r2SCAN meta-GGA predicts that a Fe-for-Co substitution (next to 9 Co and 3 Cu) in Co3Ni3Cu (R3m, no. 160) (16.7% Fe doping) has a density of states within about 0.4 eV of the Fermi level of 0.924 states/eV per atom, a spin polarisation near the Fermi level of -68.82 %, a net spin moment of the cell of 15.3 μB and a largest spin moment on one atom of 2.692 μB.

r2SCAN meta-GGA predicts that YCo2Si2 (I4/mmm, no. 139) has a density of states within about 0.4 eV of the Fermi level of 0.535 states/eV per atom.

r2SCAN+SOC gives CaScSb (P4/nmm) a density of states within about 0.4 eV of the Fermi level of 0.815 states/eV per atom.

r2SCAN+D3(BJ)-ATM predicts that a neutral N vacancy defect (site 1 of 3) in Ti7CN6 (C2/m, no. 12) (42-atom supercell) has a density of states within about 0.4 eV of the Fermi level of 0.387 states/eV per atom.

HSE06 hybrid DFT gives a neutral Ag-on-Se antisite defect in Ag3AsSe4 (P-43m, no. 215) (32-atom supercell) a density of states within about 0.4 eV of the Fermi level of 0.127 states/eV per atom.

DFT (PBEsol) predicts that a Ta-for-Nb substitution (next to 3 Nb, 1 Ru and 12 V) in Nb3V8Ru (R3m, no. 160) (11.1% Ta doping) has a density of states within about 0.4 eV of the Fermi level of 0.903 states/eV per atom.

r2SCAN meta-GGA gives In substituting for Si in CaRhSi (P4/nmm) (1 in 8) a density of states within about 0.4 eV of the Fermi level of 0.484 states/eV per atom.

HSE06 hybrid DFT gives Mo5WSi2 (P-4m2) a density of states within about 0.4 eV of the Fermi level of 0.361 states/eV per atom, a shear modulus (Hill average) of 150.5 GPa, a Young's modulus (Hill average) of 383.6 GPa, a highest zone-centre vibration of the computed cell of 347.2 cm⁻¹, an energy of mixing from Mo3Si and W3Si in the Pm-3n structure of -2.341 meV/atom and a Poisson's ratio (Hill average) of 0.274.

r2SCAN-L predicts that neutral interstitial N in Ta2V3Mo (R-3m, no. 166) (24-atom supercell) has a density of states within about 0.4 eV of the Fermi level of 0.593 states/eV per atom.

HSE06 hybrid DFT gives Sc6Al2CO (Fm-3m) a density of states within about 0.4 eV of the Fermi level of 0.396 states/eV per atom.

DFT-LDA gives Al substituting for Ge (10-fold site) in LaGe5 (Immm) (1 in 20) a density of states within about 0.4 eV of the Fermi level of 0.408 states/eV per atom.

r2SCAN meta-GGA gives an O-for-S substitution in Ti2InS (R3m, no. 160) (site fraction 1/7) a density of states within about 0.4 eV of the Fermi level of 0.664 states/eV per atom.